Calculated properties

crystal, case, functional, remark, thermochemical reaction threshold ΔE(0 K) [eV]
"dissociative ionisation of gas-phase C2F2 by electron impact, giving CF⁺, neutral CF and 2 outgoing electrons", parent molecule: difluoroacetylene, B2GP-PLYP-D3(BJ)//ωB97X-D3(BJ), this method's mean absolute error is over its lab check's limit, 14.16
electron-impact ion-pair formation from gas-phase Mo(CO)5(OH2) producing Mo(CO)4(OH2)⁻ and CO⁺, -, r2SCAN-D4//ωB97X-D3(BJ), not checked against measurements, 14.06
electron-attachment-induced cleavage of vapor-phase IrClBr into neutral IrCl and the atomic bromine anion, -, CCSD(T)//ωB97X-D3(BJ), not checked against measurements, 0.19
"dissociative electron ionisation of isolated Sc(SH) (products: Sc⁺, SH, 2 e⁻)", -, ωB97M-V//ωB97X-D3(BJ), not checked against measurements; a ground state's spin is unsure; spin-contaminated, 9.67
the gas-phase dissociative electron attachment e⁻ + Si2HCl5 → SiCl3SiHCl + Cl⁻, parent molecule: pentachlorodisilane, B2GP-PLYP-D3(BJ)//ωB97X-D3(BJ), not checked against measurements, 1.02
Rh(OAc)2⁻ formation by electron attachment to gas-phase RhH(OAc)2 with loss of a neutral hydrogen atom, -, r2SCAN-D4//ωB97X-D3(BJ), not checked against measurements, 1.20
dissociative ionization of gas-phase HfClBr3 by electron impact to give HfClBr2⁺ + Br + 2e⁻, -, ωB97M-V//ωB97X-D3(BJ), not checked against measurements, 12.10
electron-attachment-induced cleavage of vapor-phase PtOBr into neutral PtO and the atomic bromine anion, -, ωB97M-V//ωB97X-D3(BJ), not checked against measurements; a ground state's spin is unsure; spin-contaminated, -0.48
"dissociative electron ionization of gaseous CF3CH2OH to OH, rearranged CF3CH2⁺ and 2e⁻", "parent molecule: 2,2,2-trifluoroethanol", r2SCAN-D4//ωB97X-D3(BJ), -, 12.79
the gas-phase dissociative ionization e⁻ + P(SiH3) → P⁺ + SiH3 + 2 e⁻, -, r2SCAN-D4//ωB97X-D3(BJ), not checked against measurements, 13.24
the gas-phase dissociative electron attachment e⁻ + GeCl3(OAc) → GeCl3⁻ + OAc, -, PBE0-D3(BJ)//ωB97X-D3(BJ), not checked against measurements, -0.24
gas-phase dissociative ionization e⁻ + GaMe(dmae) → GaMe⁺ + dmae + 2 e⁻, dmae: 2-dimethylaminoethoxo, B2GP-PLYP-D3(BJ)//ωB97X-D3(BJ), not checked against measurements, 10.79
gas-phase dissociative ionization e⁻ + PMe2(iPr) → PMe(iPr) + CH3⁺ + 2 e⁻, -, CCSD(T)//ωB97X-D3(BJ), not checked against measurements, 12.94
gas-phase dissociative electron attachment e⁻ + InH2(NHMe) → InH(NHMe)⁻ + H, -, r2SCAN-D4//ωB97X-D3(BJ), not checked against measurements, 1.43
dissociative ionization of gas-phase TaH2F3 by electron impact to give TaHF3⁺ + H + 2e⁻, -, ωB97M-V//ωB97X-D3(BJ), not checked against measurements, 10.46
dissociative ionization of gas-phase C3F3 by electron impact to give CFCCF⁺ + F + 2e⁻, parent molecule: trifluoropropargyl radical, CCSD(T)//ωB97X-D3(BJ), not checked against measurements, 13.63
gas-phase dissociative ionization e⁻ + CoCl2(SMe2) → CoCl(SMe2)⁺ + Cl + 2 e⁻, -, ωB97M-V//ωB97X-D3(BJ), not checked against measurements, 10.94
dissociative ionization of gas-phase XeF3 by electron impact to give XeF2⁺ + F + 2e⁻, -, r2SCAN-D4//ωB97X-D3(BJ), not checked against measurements, 12.56
gas-phase dissociative ionization e⁻ + Si(OH)2(OMe)2 → Si(OH)2(OMe)⁺ + OCH3 + 2 e⁻, -, CCSD(T)//ωB97X-D3(BJ), not checked against measurements, 11.86
gas-phase ion-pair formation e⁻ + TaCl3(OiPr) → TaCl2(OiPr)⁺ + Cl⁻ + e⁻, -, PBE0-D3(BJ)//ωB97X-D3(BJ), not checked against measurements, 7.48
dissociative ionization of gas-phase ZnCl(OSiH3) by electron impact to give Zn(OSiH3)⁺ + Cl + 2e⁻, -, B2GP-PLYP-D3(BJ)//ωB97X-D3(BJ), not checked against measurements, 13.10
gas-phase dissociative ionization e⁻ + SiH(OMe) → Si(OMe) + H⁺ + 2 e⁻, -, B2GP-PLYP-D3(BJ)//ωB97X-D3(BJ), not checked against measurements, 16.65
"dissociative electron ionisation of isolated Sc(NH2) (products: Sc⁺, NH2, 2 e⁻)", -, ωB97M-V//ωB97X-D3(BJ), not checked against measurements, 10.05
Co(NH2)⁻ formation by electron attachment to gas-phase CoCl(NH2) with loss of a neutral chlorine atom, -, r2SCAN-D4//ωB97X-D3(BJ), not checked against measurements; an electronic state is unsure, 3.61